Calculated properties

Pt5 Rh4, slab model of the (110) surface, thickness ≈ 12 Å, indexed as {100} in the underlying cubic cell by MS1 → work function φ 5.51 eV